Calculated properties

Ni3Pt4Ta2 [C2/m, no. 12] by EAM (force field) => bulk modulus K 206 GPa
Al2InP2As(10-10) [P63mc, no. 186], film thickness 10.4 Å by HSE06 => calculated direct band gap 1.619 eV
MoTiTe4 [P-3m1, no. 164], As substitutional on Te (As_Te) (site 1 of 4), 1 out of 24 by rev-vdW-DF2 => energy of substitution 0.7 eV
AcBr2I [Cmcm], neutral Br-on-I antisite, 24-atom cell, from the pure elements by HSE06+D3(BJ) (remark: doubtful: it includes the strain energy of another functional's geometry) => E_f -0.3 eV
Ti5Se4 [I4/m, no. 87], N substitutional on Se (N_Se), 1 out of 12 by HSE06 => average DOS within approximately ±0.4 eV of the Fermi level 0.501 states/eV per atom
WLuSr2O6 [C2/m, no. 12], neutral O self-interstitial (O_i), 30-atom supercell by r2SCAN => maximum change in position of a host atom 1.635 angstrom
NiRu6Ta5(0 0 1) [Immm, no. 71], film thickness 12.8 Å by r2SCAN => E_vac − E_F 4.8 eV
Tl2CO3 (thallium(I) carbonate) [C2/m, no. 12], (0 0 1)-oriented surface, film thickness 6.4 Å by LDA (remark: doubtful: it includes the strain energy of another functional's geometry) => surface energy σ 0.2 J/m^2
IrNi3Se8 [P-3m1], sheet, 1 layer by HSE06+D3(BJ) (remark: doubtful: it includes the strain energy of another functional's geometry) => heat of formation -0.1 eV atom⁻¹
In4Se3S2 [C2/m, no. 12] by r2SCAN+SOC => average DOS within approximately ±0.4 eV of the Fermi level 0.234 states/eV per atom
RhLaCa2(1 1 0) [Cmcm, no. 63], film thickness 11.2 Å by r2SCAN => average DOS within approximately ±0.2 eV of the Fermi level 0.760 states/eV per atom
Sn2AlY [P4/mmm, no. 123], neutral Al self-interstitial (Al_i), 32-atom supercell by r2SCAN+D3(BJ)-ATM => average DOS within approximately ±0.4 eV of the Fermi level 0.392 states/eV per atom
InBa3Se4Cl [I4/mcm, no. 140], neutral Ba-site vacancy (V_Ba) (14-fold site), 36-atom supercell by N12 (remark: doubtful: the moment doesn't fit the electron count, so bands are partly filled on this k-mesh) => calculated width of the largest electronic gap close to E_F 2.336 eV, calculated energy of the lowest unoccupied state relative to the highest occupied state 0.000 eV
CuNi2RuFe2 [C2, no. 5] by HSE06 (remark: doubtful: it includes the strain energy of another functional's geometry) => heat of formation 0.1 eV atom⁻¹
Zn2Cd3MgO6 [Cm, no. 8], neutral O-site vacancy (V_O) (site 6 of 6), 24-atom supercell by r2SCAN => mean radial displacement of the defect's first coordination shell (positive outward) -0.093 angstrom, maximum change in position of a host atom 0.502 angstrom
Zn6AuNi [P4/mmm, no. 123], neutral Zn-site vacancy (V_Zn) (next to 4 Ni and 8 Zn), 32-atom supercell, referenced to the pure elements by PBEsol => E_f 0.6 eV